Calculated properties

4H-SiC (space group P63mc), interstitial O, 4H polytype, charge +1, spin 1/2, about Cs symmetry, nucleus: C with 4 Si at 1.87 to 1.90 Å, 3.01 Å from the atom with the most spin, mean of 2 alike by r2SCAN on HSE06 geometries => spin-up minus spin-down electron count in the atom's Voronoi cell 0.025 electrons
the gas-phase oxygen transfer RhCl3 + N2O → RhOCl3 + N2 by transition-state theory with Eckart tunneling on CCSD(T)//ωB97X-D3(BJ) (remark: the same calculation in ωB97M-V missed its lab check on rates; a ground state's spin is unsure; a large T1 diagnostic; its basis overbinds saddles with such heavy atoms, so the barrier is probably too low) => log10(k_∞/cm³ molecule⁻¹ s⁻¹) at 100 °C -21.6, log10(k_∞/cm³ molecule⁻¹ s⁻¹) at 200 °C -19.7, log10(k_∞/cm³ molecule⁻¹ s⁻¹) at 300 °C -18.4, log10(k_∞/cm³ molecule⁻¹ s⁻¹) at 400 °C -17.5